DFT results

PBEsol predicts that Ca incorporated on the La sublattice (Ca_La) in anti-ThCr2Si2-type La2BiO2 (1 in 10) has a ΔE_sub of 1.21 eV. PBEsol gives Sr incorporated on the Ba sublattice (Sr_Ba) (site 1 of 2) in Ba3Hf2InO9 (P-3m1) (1 in 6) a ΔE_sub of 0.19 eV. r2SCAN gives Br incorporated on the Te sublattice (Br_Te) (next to 2 Cd and 2 Zn) in ordered Cd0.6Zn0.4Se0.2Te0.8 (F222) (1 in 12) a ΔE_sub of 0.78 eV. HSE06 gives Zn incorporated on the Cu sublattice (Zn_Cu) in CuAsO4 (I-4) (1 in 4) (remark: doubtful: it includes the strain energy of another functional's geometry) a ΔE_sub of -0.78 eV. PBEsol gives Mo incorporated on the Nb sublattice (Mo_Nb) (site 2 of 2) in Ta2Nb3CN4 (P-6m2) (1 in 12) a ΔE_sub of 1.14 eV. PBEsol gives Ru substituting for Ir in IrO2 (P42/mnm) (1 in 8) a ΔE_sub of -0.81 eV. PBEsol gives Li substituting for Mg in MgNi2Cu3 (P6/mmm) (1 in 6) a ΔE_sub of 0.92 eV. r2SCAN predicts that Mo incorporated on the Sb sublattice (Mo_Sb) in Sc2SbO2 (I4/mmm) (1 in 5) has a ΔE_sub of 2.49 eV. r2SCAN gives Ag substituting for V in VIr3 (Pm-3m) (1 in 8) a ΔE_sub of 3.51 eV. MACE-MPA-0 (machine-learned potential) predicts that Ir incorporated on the Pt sublattice (Ir_Pt) in YbPt3 (Pm-3m) (1 in 24) has a ΔE_sub of 0.87 eV. OFR2 gives Mn incorporated on the Ir sublattice (Mn_Ir) (14-fold site) in Zr3Ir4 (R-3) (1 in 16) (remark: doubtful: it includes the strain energy of another functional's geometry) a ΔE_sub of 0.55 eV. HSE06 gives Ag incorporated on the Cu sublattice (Ag_Cu) in Cu2HgGeSSe3 (Cm) (1 in 8) (remark: doubtful: it includes the strain energy of another functional's geometry) a ΔE_sub of 0.38 eV.